Crystal & Functional & Remark & Result \\
\hline
Cu(001) on GaN(11−20) (wurtzite structure) & r²SCAN+rVV10 & - & spacing 1.90 Å \\
film of Ti₂GaC(0001) (P6₃/mmc) on Nb₂Se₃(10-1) (P2₁/m) & r²SCAN+rVV10 & - & work of separation 2.72 J/m²; shortest distance across 2.43 Å; contact potential -0.02 eV \\
film of YPt₂(100) (Fd-3m) on SrMg₂As₂(0001) (P-3m1) & r²SCAN+rVV10 & this method failed a lab check: work of separation & work of separation 2.02 J/m² \\
Fm-3m Xe(111) on P2/c YTaO4(010) & r²SCAN+rVV10 & - & work of separation 0.20 J/m²; shortest distance across 3.54 Å; interface dipole -0.24 eV \\
Fm-3m TaN(100) on P4/nmm ZrSiSe(001) & r²SCAN+rVV10 & - & work of separation 1.39 J/m²; shortest distance across 2.76 Å; contact potential -2.09 eV \\
ZnO(0001) contacted by YRh₂ & r²SCAN & - & interface energy -3.01 J/m² \\
Al₂O₃ covered by largely disordered AlZr & r²SCAN & a learned potential made the glass & work function of the parted electrode 3.615 eV; unrelaxed work of separation 2.987 J/m² \\
GaSb(110) (F-43m) covered by AlInAs₂(100) (P-4m2) [zincblende (110)] & r²SCAN+rVV10 & not checked against measurements & valence offset (film less substrate) -0.89 eV; conduction offset (film less substrate) -0.05 eV \\
In(101)–SnO2-terminated BaSnO₃(001) interface & r²SCAN+rVV10 with HSE06 band edges & - & electron barrier -0.32 eV \\
CoAl(110)–diamond-structured C(111) interface & r²SCAN+rVV10 & - & spacing 1.88 Å \\
film of TiO₂(112) (I4₁/amd) on Sr₂Sn(001) (Pnma) & r²SCAN+rVV10 & - & work of separation 1.21 J/m²; shortest distance across 2.38 Å; interface dipole 2.39 eV \\
film of MoS₂(0001) (R3m) on RuAs₂(001) (Pnnm) & r²SCAN+rVV10 & - & work of separation 0.74 J/m²; shortest distance across 2.38 Å; interface dipole 0.25 eV \\
film of BaTiO₃(100) (Amm2) on SrO₂(001) (I4/mmm) & r²SCAN+rVV10 & - & work of separation 0.69 J/m² \\
HfO₂ covered by crystalline HfN, interfacial oxygen 2 nm⁻² & r²SCAN & a learned potential made the glass & work function of the parted electrode 4.877 eV; unrelaxed work of separation 4.541 J/m² \\
Immm K2PtS2(001) on I41/amd TiO2(101) & r²SCAN+rVV10 & - & work of separation 0.48 J/m²; shortest distance across 2.63 Å; interface dipole -2.83 eV \\
Na(110)–SrO-terminated SrTiO₃(001) interface & r²SCAN+rVV10 & this method failed a lab check: a work of adhesion's change between two substrates & work of separation 0.55 J/m²; work of adhesion (at most twice the metal's surface energy) 0.53 J/m²; contact angle 0 degrees \\